DFT results

[r²SCAN+rVV10//rev-vdW-DF2] AlCl3 adsorbed on Al-terminated θ-CuAl2(001) precovered with 3.8 (Cp) per nm², 1.83 nm² cell (remark: the same calculation in rev-vdW-DF2 missed its lab check on clean surfaces; the surface itself rearranges; the search may have missed a lower arrangement of the layer): adsorption energy E_ads (negative = bound) = -1.41 eV
[rev-vdW-DF2] NiCl2 adsorbed on the Si-precovered (2.6 nm⁻²), Ni/Si-terminated (111) surface of NiSi, cell cross-section 1.16 nm^2 (remark: this method missed its lab check on clean surfaces; it may split as it lands): adsorption energy E_ads (negative = bound) = -3.63 eV, adsorption energy relative to that on the clean surface (positive = destabilized) = 0.51 eV
[optB88-vdW//rev-vdW-DF2] CH3CH(CH3)OH* on tmm-precovered Ru(0001) (2.9 tmm/nm²), 1.02 nm² cell, tmm: trimethylenemethane (remark: the same calculation in rev-vdW-DF2 missed its lab check on clean surfaces): adsorption energy E_ads (negative = bound) = -0.46 eV
[r²SCAN+rVV10//rev-vdW-DF2] adsorbed MoO2Br on Si-terminated Mo3Si(110) carrying 11.8 pre-adsorbed O per nm², cell cross-section 1.35 nm^2 (remark: the same calculation in rev-vdW-DF2 missed its lab check on clean surfaces; the surface itself rearranges; the layer rearranges into a higher form than its reference, and a lower one may exist; the layer has a lower arrangement that the search missed): adsorption energy E_ads (negative = bound) = -4.47 eV
[rev-vdW-DF2//r²SCAN+rVV10] AlMe2(OiPr) adsorbed on a free monolayer of WSe2, intact molecule, surface coverage 0.66 nm^-2 (remark: not checked against measurements; counts from the monomer, though the vapour can be largely dimers): adsorption energy (negative if bound) = -0.60 eV
[optB88-vdW//rev-vdW-DF2] SiH4 at Si-terminated WSi2(112) (tetragonal polymorph) precovered by 4.8 CH3 per nm², cell cross-section 1.24 nm^2 (remark: the same calculation in rev-vdW-DF2 missed its lab check on clean surfaces): adsorption energy E_ads (negative = bound) = -0.24 eV, adsorption energy relative to that on the clean surface (positive = destabilized) = 0.04 eV
[RPBE//rev-vdW-DF2] AlCl3 adsorbed on Al/Rh-terminated RhAl(110) precovered with 3.0 CH2CHCH2 per nm², 1.01 nm² cell (remark: the same calculation in rev-vdW-DF2 missed its lab check on clean surfaces): adsorption energy E_ads (negative = bound) = -0.82 eV
[r²SCAN+rVV10//rev-vdW-DF2] SiHCl3 adsorbate on the Si termination of TaSi2(10-12) with an existing N(CH3)2 adlayer (3.9 N(CH3)2 nm⁻²), cell cross-section 1.53 nm^2 (remark: the same calculation in rev-vdW-DF2 missed its lab check on clean surfaces): adsorption energy E_ads (negative = bound) = -0.36 eV
[vdW-DF2] pyridine adsorbed on Cu(100), with half a layer of Cl in fourfold hollows (c(2×2)), intact molecule, surface coverage 0.99 nm^-2 (remark: not checked against measurements): adsorption energy (negative if bound) = -0.34 eV
[rev-vdW-DF2] Hf precursor TDMAH adsorbed on a bare (100)-oriented Ni substrate, intact molecule, surface coverage 1.04 nm^-2 (remark: the same calculation in r2SCAN+rVV10 missed its lab check): adsorption energy (negative if bound) = -2.87 eV
[r²SCAN+rVV10] HfCp(NMe2)3 adsorbed on bare TiN(111), ending in Ti, coverage 0.68 per nm², intact (remark: this method missed its lab check; partly dissociated, with a bond stretched by over 18%; may include a change of the slab's magnetic state; the slab's magnetism is unchecked; the slab's magnetism is probably much exaggerated; at best metastable, as a reacted form is lower in r2SCAN+rVV10): adsorption energy (negative if bound) = -4.98 eV
[rev-vdW-DF2] SiHCl3 adsorbed on Co/Si-terminated CoSi(100) precovered with 8.5 Cl per nm², 1.17 nm² cell (remark: this method missed its lab check on clean surfaces; the surface itself rearranges): adsorption energy E_ads (negative = bound) = -0.35 eV